Simulation summary

Compound & Functional & Result \\
\hline
Au/Pd(100) grown at 342 K with a flux of 0.05 ML s⁻¹ & PBE & terrace diffusion barrier 0.594 eV; energy barrier for descending a step 0.502 eV \\
Pd-on-Pd(100) growth (strain +2%, substrate temperature 540 K, deposition rate 0.3 ML/s) & VASP (PBE) & terrace diffusion barrier 0.761 eV; log10 of the number of islands per cm² 12.09; fraction of the seed layer still exposed at 1 ML 10.9 %; atoms entering the seed layer via the exchange mechanism 0.0 % \\